First-principles data

O1 Sc2 Sn1 in R-3m by MS-PBEl → enthalpy of formation -1.68 eV atom⁻¹
CuO in P42/mmc, on the lattice of AgO by BLYP → minimum optical phonon frequency ω_min at the Γ point (imaginary modes negative) 100.6 cm^-1
Ru1 Ta2 Zr2 in I4/mmm by DFT (LDA) → density of states N(E) averaged over approximately EF ± 0.2 eV 1.021 states/eV per atom
Au1 Hf1 Mg2 in F-43m by vdW-DF3-opt2 (remark: without LO-TO splitting) → highest phonon wavenumber at q = 0 (without LO–TO splitting) 285 cm^-1
Al2 Ca3 S6 in R3 by PET-OMAD-S (machine-learned potential) → enthalpy of formation -1.54 eV atom⁻¹
Ag3 Cu1 Hf1 Zn1 in R3m by DFT-HSE06 → V/N 17.2 Å³ per atom
As4 Ga4 In1 P1 in R3m, ε_biax = -0.75% in the (0001) plane by GFN1-xTB (tight binding) → energy difference ΔE with respect to the unstrained lattice 1.020 meV per atom, mean in-plane stress (negative in compression) -0.917 GPa
Al1 C1 N1 Si1 in P3m1 by AM05 → V/N 10.4 Å³ per atom